DFT results

Ag₂ZnSiO₄ (#7), uniaxially strained by +0.5% along [001] / HSE06 / longest O–neighbour distance in the first coordination sphere: 1.642 Å / mean ε_trans: -0.198 %
Ba2Bi2O2S3 (C2/m), -2.25% biaxial strain in the (100) plane / r2SCAN / longest O–neighbour distance in the first coordination sphere: 2.064 Å / strain perpendicular to the (100) plane: 1.635 %
ZrTiGe₂O₈ (#71), pressure: 2.5 GPa / HSE06 / longest O–neighbour distance in the first coordination sphere: 2.061 Å / ΔV/V_0: -1.045 %
GeO (germanium monoxide) (#44), pressure: 1 GPa / r2SCAN+rVV10 / longest O–neighbour distance in the first coordination sphere: 1.947 Å
MgAl₂O₄ (magnesium aluminate) (#63), uniaxially strained by +2.25% along [100] / r2SCAN / longest O–neighbour distance in the first coordination sphere: 2.025 Å / mean ε_trans: -0.267 %
beta-lead(II) oxide (#57), +0.5% biaxial strain parallel to (100) / r2SCAN+rVV10 / longest O–neighbour distance in the first coordination sphere: 2.474 Å / strain perpendicular to the (100) plane: -0.253 %
AuBiOTe (#67), pressure: 3 GPa / HSE06 / longest O–neighbour distance in the first coordination sphere: 2.349 Å / ΔV/V_0: -3.500 %
monoclinic zinc molybdate, uniaxially strained by -1.5% along [001] / HSE06 / longest O–neighbour distance in the first coordination sphere: 2.182 Å / mean ε_trans: 0.770 %
SnHfSiGeO7 (P1), -2.4% uniaxial strain along [001] / r2SCAN / longest O–neighbour distance in the first coordination sphere: 1.770 Å / mean ε_trans: 0.629 %
ordered Al₁.₅Ga₀.₅O₃ (#7), uniaxially strained by -1% along [010] / r2SCAN / longest O–neighbour distance in the first coordination sphere: 2.174 Å / mean ε_trans: 0.238 %
HgNO₂ (mercurous nitrite) (#14), pressure: 1.5 GPa / r2SCAN+D3(BJ) / longest O–neighbour distance in the first coordination sphere: 1.266 Å / ΔV/V_0: -6.904 %
Bi₄O₇ (#2), +2% biaxial strain parallel to (001) / r2SCAN / longest O–neighbour distance in the first coordination sphere: 2.656 Å
AlNbO₄ (aluminum niobate) (#13), +1% biaxial strain parallel to (100) / r2SCAN / longest O–neighbour distance in the first coordination sphere: 2.151 Å / strain perpendicular to the (100) plane: -0.919 %
beta-vanadium pentoxide, uniaxially strained by +1.2% along [100] / r2SCAN+D3(BJ) / longest O–neighbour distance in the first coordination sphere: 1.868 Å / mean ε_trans: -0.229 %
Sn₃O₄ (tritin tetroxide) (#14), uniaxially strained by +2% along [001] / r2SCAN+rVV10 / longest O–neighbour distance in the first coordination sphere: 2.114 Å / mean ε_trans: -0.796 %
Ta₂O₅ (tantalum pentoxide) (#59), +3% biaxial strain parallel to (001) / r2SCAN / longest O–neighbour distance in the first coordination sphere: 2.271 Å / strain perpendicular to the (001) plane: -0.777 %